Within LC-ωPBE-D3(BJ)/SMD//B3LYP-D4, the aqueous cleavage of the Si-N bond of Si(NHSiH3)2(OH)-NHSiH3 (a cluster model of silicon nitride) by HF2⁻ (3 further explicit waters, etchant at 1 mol/L, associative path) (remark: this method missed its lab check; the change with temperature is unreliable; ωB97M-V's Si-N barriers are far below those from measured etch rates) is found to have a decadic logarithm of the Eyring–Polanyi rate per bond in s⁻¹ at 80 °C with etchant at 1 mol dm⁻³ of 2.1.
the gas-phase reaction TaCl4(OSiH3) → TaCl3(OSiH3) + Cl was studied in CCSD(T)//PBE0-D3(BJ), where its bond dissociation enthalpy at 298 K equals 371.5 kJ/mol.
Within DFT (r2SCAN), O at the asymmetric 52.2° grain boundary (3 -4 0)/(2 -11 10) (Σ75) in fcc Rh (lowest arrangement found, 1.85 solute atoms per nm²) (remark: not checked against measurements; the solute changed the boundary's structure) is found to have a mean E<sub>seg</sub> per solute from the lowest-energy site in bulk Rh, negative if bound of -1.84 eV.
Within rev-vdW-DF2, MoO<sub>2</sub>Cl_ads → MoOCl_ads + O_ads on silicon-terminated tetragonal MoSi<sub>2</sub>(112) (remark: the saddle has no imaginary mode on a rigid slab) is found to have a stretched Mo-O bond length in the TS geometry (bond breaking) of 2.22 Å, a net adsorbate charge at the transition state from Bader analysis of -2.11 e and an E<sub>ZPE</sub>(TS) − E<sub>ZPE</sub>(IS) of -0.02 eV.
the aqueous cleavage of the Si-H bond of Si(SiH3)(SnH3)(OH)-H (a cluster model of SiGeSn) by water (3 further explicit waters, in pure water, direct path with no adduct) was studied in LC-ωPBE-D3(BJ)/SMD//B3LYP-D4 (remark: this method missed its lab check; the change with temperature is unreliable), where its log10(k<sub>Eyring</sub>/s⁻¹) per bond at 80 °C in pure water equals -5.3 and its log10(k<sub>Eyring</sub>/s⁻¹) per bond at 160 °C in pure water equals -3.6.
Within HSE06 on r2SCAN geometries, an O atom (neighbours Ga at 1.87 Å (which has 4 O), Zn at 1.97 Å (2 O), Zn at 1.99 Å (4 O), Zn at 2.17 Å (4 O); 2.87 Å from the defect) at an O vacancy (charge +1; the missing O was bonded to 1 Ga and 2 Zn; nearest metals Zn at 1.5 Å, Ga at 2.0 Å, Zn at 2.8 Å, Ga at 3.0 Å and Zn at 3.1 Å) in a-Ga-Zn-O (cation ratio Ga:Zn = 2:1) (remark: not checked against measurements; a learned potential made the glass; this form is never the stable one in HSE06) is found to have an isotropic hyperfine interaction constant of the ¹⁷O nucleus of -67.0 MHz, a principal value of A(¹⁷O) with the smallest magnitude of -55.7 MHz, an intermediate-magnitude principal value of the ¹⁷O hyperfine tensor of -56.2 MHz and a ¹⁷O hyperfine principal value (largest in magnitude) of -89.1 MHz.
Within transition-state theory on r2SCAN+rVV10, the reaction P=O + NH3 → P(NH2)-OH of one molecule with one P=O bond in borophosphosilicate glass with three B and two P to 14 Si (modelled as Si28B6P4O75) (at one 1.46 Å bond picked for a low product, with the attacked P bonded to 4 O, and the double bond's O to 1 P) (remark: not checked against measurements; the glass is a bond-switching model; other bonds change too; may be several orders of magnitude too high; no tunnelling or back reaction) is found to have a common logarithm of the rate per bond in s⁻¹ at sorption equilibrium with 1 bar of gas at 25 °C of -42.2.
The reaction SiMe2(nBu)(NMe2) → SiMe2(nBu)* + NMe2* (SiMe2(nBu)(NMe2) = butyl(dimethylamino)dimethylsilane) on bare W(110) (1.13 nm² cell) was studied in RPBE//r2SCAN+rVV10 (remark: r2SCAN+rVV10 missed its lab check on barriers; a lower path may exist; crowded by its periodic images), where its activation barrier relative to the adsorbed state equals 0.99 eV and its transition-state level, with the zero of energy at the separated reactants equals 1.73 eV.
The initial uptake of tricarbonyl(1,3-cyclohexadiene)ruthenium after the inhibitor 3-hexyne (100 Pa; a layer with a one-molecule gap in each cell wherever it stays) on bare Ru(0001) versus methylated amorphous SiO2 (a model of SiOCH), with 2.8 Si-CH3 and 1.4 OH per nm² (precursor at 10 Pa) was studied in transition-state theory on rev-vdW-DF2//r2SCAN+rVV10 (no better than guessing on published processes) (remark: this method missed its lab check on sticking probabilities; first steps on ideal surfaces, not a film's selectivity; one patch of a glass that a learned potential made; the limits are for a further step that takes 1 s or no time; the slab may have a lower form; this approach missed its lab check on selectivity; uptake on Ru(0001) is rough), where its lower limit of log10 of the uptake-rate ratio Ru(0001)/SiOCH at 150 °C equals 4.8, its lower limit of log10 of the uptake-rate ratio Ru(0001)/SiOCH at 250 °C equals 3.7, its lower limit of log10 of the uptake-rate ratio Ru(0001)/SiOCH at 350 °C equals 2.9, its log10(uptake rate on Ru(0001) / uptake rate on SiOCH) at 150 °C, upper limit equals 7.2, its log10(uptake rate on Ru(0001) / uptake rate on SiOCH) at 250 °C, upper limit equals 5.5 and its log10(uptake rate on Ru(0001) / uptake rate on SiOCH) at 350 °C, upper limit equals 4.3.
Within PBE0-D3(BJ)//ωB97X-D3(BJ), the gas-phase ion-pair formation e⁻ + BH(NMe2) → BH⁻ + NMe2⁺ + e⁻ (remark: not checked against measurements; a ground state's spin is unsure; the ion is taken intact, though it has a lower isomer) is found to have a thermodynamic threshold energy at 0 K of 13.20 eV.
Within DFT (r2SCAN), a Zn atom (bonded to 4 O; 3.80 Å from the defect) at interstitial H (charge -1; as H on metal; nearest metals Zn at 1.7 Å, In at 1.9 Å, In at 2.6 Å, Zn at 2.7 Å and In at 3.0 Å) in non-crystalline In–Ga–Zn oxide with [In]:[Ga]:[Zn] = 2:1:1 (remark: not checked against measurements; a learned potential made the glass; usually not the lowest form at this charge; without the cell's charged background, about 0.2 eV higher per unit of positive charge; with the core hole its sign may differ) is found to have a Zn 1s XPS binding energy shift (initial-state approximation) referenced to the mean of all Zn sites in the defect-free film of -0.60 eV and a Zn 1s BE shift (initial state only, same atom, defective minus pristine) of -0.13 eV.
Within r2SCAN+rVV10 on r2SCAN geometries, an K atom inserted into amorphous TiO<sub>2</sub> (total charge +1, E<sub>F</sub> halfway between the band edges, sample mean over cells with the metal at each cell's lowest-energy site) (remark: not checked against measurements; a learned potential made the glass) is found to have a formation energy with μ_K = E(bulk K) of -3.60 eV and an incorporation energy relative to an isolated K atom of -4.52 eV.
Within a collision-limit estimate on ωB97M(2)//PBE0-D3(BJ), the gas-phase reaction Fe(thd)3 → Fe(thd)2 + thd (thd: 2,2,6,6-tetramethyl-3,5-heptanedionato) (remark: not checked against measurements; a ground state's spin is unsure) is found to have an upper limit of log10 k∞ (k∞ in s⁻¹) at 200 °C of -5.2, an upper limit of log10 k∞ (k∞ in s⁻¹) at 300 °C of -0.4 and an upper limit of log10 k∞ (k∞ in s⁻¹) at 400 °C of 2.9.
The point defect Mg<sub>Si</sub> in Si (charge 0, spin 1, about C3v symmetry, nucleus: Si with 4 Si at 2.34 to 2.36 Å, 5.78 Å from the atom with the most spin, mean of 3 alike) was studied in r2SCAN on HSE06 geometries, where its local spin population from Voronoi analysis equals 0.009 electrons.
the gas-phase reaction CH2CHCHCCCH2 → CH2CHCCCCH + H2 was studied in transition-state theory on ωB97M-V//PBE0-D3(BJ) with Lindemann falloff (remark: this method missed its lab check on main-group rates), where its log10(k/s⁻¹) at 300 °C and 100 Pa N<sub>2</sub> equals -19.0.
An ordered monolayer of the aminosilane C16H21NSi (O-H* + R-SiMe2(NMe2) → O-SiMe2R* + HNMe2, R = biphenyl-4-yl) on α-Al<sub>2</sub>O<sub>3</sub>(0001) hydroxylated to 15.3 bridge-bonded OH per nm² (3.41 molecules/nm², 2 per cell) was studied in r2SCAN+rVV10 on rev-vdW-DF2 geometries (remark: not checked against measurements; includes a rearrangement of the surface), where its energy of reaction per attached molecule starting from the unfunctionalised substrate and the gas (negative if downhill) equals 0.33 eV.
The point defect Er<sub>Zn</sub> in GaInZnO<sub>4</sub> in #160 (modeled as ordered, 1 x 10^20 defects per cm^3 of charge +1, ignoring phonon scattering by free carriers, mean over all directions) was studied in r2SCAN + T-matrix and Boltzmann transport (remark: this method missed its lab check on dopants that give free carriers; the defect's scattering is probably a little low; the real, disordered material conducts heat much less well), where its κ<sub>lat</sub> at 300 K with the defect modeled as a pure force-constant perturbation equals 22.1 W m⁻¹ K⁻¹.
Within DFT (r2SCAN), the point defect Ge<sub>Ga</sub> in GaN (q = +1) is found to have an average partial charge from Bader analysis of 4 nitrogen atoms 1.9 Å away from the defect center of -1.61 e and an average partial charge from Bader analysis of 12 gallium atoms 3.2 Å away from the defect center of 1.62 e.
an unsupported (-111) nanosheet comprising 5 cationic layers of m-Hf<sub>0.5</sub>Zr<sub>0.5</sub>O<sub>2</sub> (P21/c) (hafnium planes alternating with zirconium planes, each surface carrying 4 NH in place of 4 O per 44 Å² cell) was studied in r2SCAN+rVV10 (remark: the same calculation in HSE06 missed its lab check; sensitive to the arrangement of H; the k-mesh can miss a band edge), where its ionisation energy I from bulk E<sub>v</sub> at the face with higher E<sub>vac</sub> equals 5.41 eV and its IE from the bulk valence band edge (lower-E<sub>vac</sub> face) equals 4.98 eV.
The ligand transfer F* + AlCl(CH3)2 → CH3* + AlFCl(CH3), which hands CH3 to a top Al atom (originally bonded to 4 F and 2 O) on AlOF in the amorphous phase (1.39 nm² surface cell) was studied in rev-vdW-DF2//r2SCAN+rVV10 (remark: not checked against measurements; one site of one small amorphous model; other bonds change too; the starting site has a lower form), where its E<sub>ads</sub> before reaction (negative = bound) equals -1.66 eV.
Within B3LYP-D4/C-PCM, the second intermediate in the aqueous cleavage of the Si-Si bond of Si(OH)3-SiH3 (a cluster model of silicon) by HF (4 further explicit waters, etchant at 1 mol/L, associative path; at this point: with the bond broken and a new group on the center) is found to have an internuclear distance of the scissile Si–Si bond to the leaving group of 4.134 Å, a new Si–F bond length of 1.612 Å and an angle between the newly bound group and the leaving group at the reaction center of 150 deg.
Within CCSD(T)//ωB97X-D3(BJ), the electron-attachment-induced cleavage of vapor-phase NiCl(NH<sub>2</sub>) into neutral Ni(NH<sub>2</sub>) and the atomic chlorine anion (remark: not checked against measurements; spin-contaminated) is found to have a thermodynamic threshold energy at 0 K of 0.68 eV.
Within DFT (r2SCAN), Al<sub>0.67</sub>Sc<sub>0.33</sub>N (wurtzite), Ca content 2.08% and Hf content 2.08% of cation sites (σ = 0, Al<sub>30</sub>Sc<sub>16</sub>HfCaN<sub>48</sub> SQS (one configuration), homogeneous P reversal, wurtzite → h-BN-like → inverted wurtzite) (remark: not checked against measurements) is found to have an energy barrier for polarization reversal of 85.5 meV per formula unit, a ΔE(reversed − initial), same dopant site occupancy of 7.5 meV per formula unit and a spontaneous polarisation along c, taken as half the switched charge of 107.6 μC cm⁻².
Within HSE06 on r2SCAN+rVV10 geometries, wurtzite AlN containing 50 at.% scandium relative to total cations ((0001)-oriented film at -2% epitaxial strain, biaxial, one Al<sub>24</sub>Sc<sub>24</sub>N<sub>48</sub> special quasirandom structure, uniform switching through the hexagonal layered (h-BN-type) phase) is found to have a calculated bandgap energy (at the transition state) of 2.00 eV.